Simulation summary

lanthanum orthoferrite perovskite (No. 62) by DFT-PBE (remark: in its own antiferromagnetic order) -> magnetic moment 0.00 μB per atom; vs measured: saturation moment per atom = 0.0088 μB (orthorhombic perovskite, single crystal, in a saturating field, weak ferromagnetic moment of canted antiferromagnet, bulk)
uranium diboride (UB2) (No. 191) by PBE0 (remark: in its own antiferromagnetic order) -> magnetic moment 0.00 μB per atom
monoclinic MoO2 (P21/c) by rev-vdW-DF2 -> magnetic moment 0.00 μB per atom
cementite (Fe3C) (Pnma) by HSEsol -> magnetic moment 2.04 μB per atom; vs measured: saturation moment per atom = 1.2 μB (cementite, 291 K, average per Fe atom at 18 C)
spherocobaltite (cobalt(II) carbonate) by vdW-DF-cx (remark: in its own antiferromagnetic order) -> magnetic moment 0.00 μB per atom
GdRh (No. 221) by r2SCAN0 -> magnetic moment 3.44 μB per atom; vs measured: GdRh (phase not stated): saturation moment per atom = 3.3 μB (4.2 K)
wolframite-type iron(II) tungstate by LAK (remark: in its own antiferromagnetic order) -> magnetic moment 0.00 μB per atom
EuVO4 (I41/amd) by DFT-PBEsol -> magnetic moment 1.00 μB per atom
NaCeP2Se6 (P21/c) by BLYP -> magnetic moment 0.10 μB per atom
spinel trinickel tetrasulfide by BLYP -> magnetic moment 0.00 μB per atom
Sr2(VO)3(SeO3)5 (No. 62) by PBE+U (remark: in its own antiferromagnetic order) -> magnetic moment 0.00 μB per atom
full-Heusler Ru2VGe by revPBE+D3 (remark: in its own antiferromagnetic order) -> magnetic moment 0.00 μB per atom
diiron arsenide (Fe2As) (No. 129) by BEEF-vdW (remark: in its own antiferromagnetic order) -> magnetic moment 0.00 μB per atom
L21 Ni2MnIn by DFT-PBEsol -> magnetic moment 1.04 μB per atom; vs measured: saturation moment per atom = 1.11 μB (L2_1)
TaFe2 (P63/mmc) by AM05 -> magnetic moment 0.13 μB per atom
Gd2O3 (Ia-3) by revPBE+D3 -> magnetic moment 0.00 μB per atom